Computed values

formula & symmetry & method & remark & formation enthalpy [eV per atom] & experiment \\
\hline
SrPbNb2O6 & P4/mmm & DFT (PBEsol) & - & -2.5 & - \\
WSbO4 & I41/a & LAK & doubtful: it includes the strain energy of another functional's geometry & -1.7 & - \\
NaCl-type strontium oxide & - & MACE-MPA-0 (machine-learned potential) & - & -2.9 & formation enthalpy = -592 kJ/mol, or -3.068 eV/atom (NaCl type, 298 K) \\
Mg4S2SeTe & P3m1 & SCAN & doubtful: it includes the strain energy of another functional's geometry & -1.4 & - \\
LiAu2P2 & I4/mmm & PET-OMAD-S (machine-learned potential) & - & -0.1 & - \\
Ta2O5 & C2/m & r2SCAN meta-GGA & - & -3.0 & Ta2O5 (β): formation enthalpy = -489 kcal/mol (powder, 298.15 K, combustion bomb calorimetry) \\
Sc2CoSiN4 & P-6m2 & DFT (PBEsol) & - & -0.8 & - \\
Na2BiNbO6 & R3 & DFT (PBEsol) & - & -1.9 & - \\
VRuSi & F-43m & DFT (PBEsol) & doubtful: it includes the strain energy of another functional's geometry & -0.2 & - \\
Hg2Zn2S3Te & P3m1 & DFT (PBE) & - & -0.3 & - \\
In2TeS & Cm & PET-MAD-S 1.6 (machine-learned potential) & - & -0.5 & - \\
SnSi3C & C2/m & DFT (PBE) & - & 0.4 & - \\
CdIn2GeO6 & P-6m2 & r2SCAN meta-GGA & - & -1.5 & - \\
Pd2TeSe3 & Pc & rev-vdW-DF2 & - & -0.2 & - \\
Cd2STe & P3m1 & DFT (PBEsol) & - & -0.5 & - \\
BaCdAsF & P4/nmm & DFT-LDA & - & -2.0 & - \\
Li2BiPF12 & P-1 & PET-MAD-S 1.6 (machine-learned potential) & - & -2.7 & - \\
Na2TaNbO6 & R-3 & SevenNet-l3i5 (machine-learned potential) & - & -2.5 & - \\
WReSe2Te2 & P-6m2 & DFT (PBE) & doubtful: it includes the strain energy of another functional's geometry & -0.1 & - \\
PbSnBi2 & P-6m2 & rSCAN & doubtful: it includes the strain energy of another functional's geometry & 0.2 & - \\
RuIr & P-6m2 & DFT (PBE) & - & 0.0 & - \\
SrAgBi & P63/mmc & DFT (PBE) & - & -0.6 & - \\
VMo2CrN4 & P-6m2 & DFT (PBE) & doubtful: it includes the strain energy of another functional's geometry & -0.8 & - \\
Ti2MoN3 & P-3m1 & DFT (PBEsol) & doubtful: it includes the strain energy of another functional's geometry & -1.6 & - \\